Computed values

Compound, Symmetry, System, experiment, Theory, Remark, Calculated band gap [eV]
(10-10) intermetallic Sc3Ir2In3 surface, P-62m, 12.8 Å slab, -, HSE06, -, 0.00
calcium lead bromide Ca2PbBr6, P-31m, "(10-10) slab, 6.3 Å slab", -, HSE06, -, 4.49
ordered Mg0.2Cd0.8O, I4/mmm, -, -, HSE06, -, 1.19
Zr5Se4, I4/m, "(110) surface, 21.9 Å film", -, HSE06, -, 0.00
cesium bromide CsBr, P6_3/mmc, "(10-10) slab, 12.9 Å slab", "bulk CsBr (CsCl type, Pm-3m): band gap 7.3 eV (mostly low-temperature values)", rMS-RPBEl, -, 4.17
intermetallic Ti2MoAl, -, "slab cut parallel to the (110) plane, thickness of about 14 Å, with substitution of the outermost Ti by Nb", -, GGA-PBEsol, -, 0.00
copper titanium germanide CuTiGe, I4/mmm, "(100) slab, 10.8 Å slab", -, LDA, -, 0.00
(010) intermetallic Ti3Mo2Pt surface, Cmmm, 19.9 Å slab, -, r²SCAN, -, 0.00
(11-20) intermetallic MgLaSc2Pd4 surface, R-3m, 6.8 Å slab, -, HSE06, -, 0.00
Mg3ZnIn4As4Se4, R3m, -, -, SOGGA, -, 0.46
zinc cadmium tin oxide Zn4Cd2SnO8, I4/mmm, -, -, r²SCAN, -, 0.46
NbW3Mo2, P4/mmm, "(110) surface, 8.9 Å film", -, GGA-PBEsol, -, 0.00
(10-10) intermetallic Zr2Ni4InGa surface, P-3m1, 7.2 Å slab, -, r²SCAN, -, 0.00
TaAgS2, P63/mmc, "(10-10) surface, 5.7 Å film", -, HSE06, -, 0.00
SrHN, Pnma, "(010) surface, 3.9 Å film", -, HSE06, -, 2.21
Zr3CoGe2, Pnma, -, -, HSEsol, -, 0.00
(110) intermetallic HfZrAg surface, I4mm, 4.5 Å slab, -, rev-vdW-DF2, -, 0.00
Co4P4TeSe3, Pc, -, -, HSEsol, -, 1.25
LaSeTeTl, R3m, -, -, evGW0@PBEsol, -, 1.98
(100) intermetallic BaMg2AgZn surface, I4mm, 9.1 Å slab, -, HISS, -, 0.00
(110) Sb2Te3 surface, Fdd2, 9.5 Å slab, bulk Sb2Te3 (R-3m): band gap 0.3 eV (300 K), HSE06, -, 0.87
(010) CdGe2O6Sn surface, C2/c, 10.0 Å slab, -, HSE12s, -, 2.43
Hf3O8Si, Immm, -, -, DD-r2SCANH, -, 5.24
(10-10) intermetallic BaZn surface, P6_3/mmc, 12.0 Å slab, -, AM05, -, 0.00
Co2Zn2Ga, P4/mbm, -, -, r²SCAN, -, 0.00
Cd2Rb2SSe2, C2/m, -, -, HISS, -, 2.64
tetragonal antiperovskite ClHLi2O, -, "two-dimensional (2D) nanosheet, 3 monolayers", -, r2SCAN+rVV10, -, 0.00
intermetallic Ca2Au2Al, -, "slab cut parallel to the (100) plane, thickness ≈ 15 Å, indices referred to the ordered cell, Hg substituted for the outermost Au", -, HSE06, -, 0.00
Sn3Ge2Si, I-4m2, -, -, r2SCAN+D3(BJ), -, 0.15
silver iridium telluride AgIrTe2, R-3m, -, -, GW (G0W0@HSE06), "doubtful: the step to a band edge, which was taken from another method's bands, may not hold here", 1.04
(001) ordered Sc0.8Ga0.2N surface, Immm, 7.8 Å slab, -, HSE06, -, 1.33
platinum telluride PtTe5, -, "slab cut parallel to the (100) plane, thickness of about 10 Å, with substitution of the outermost Te by S", -, HSE12s+SOC, -, 0.00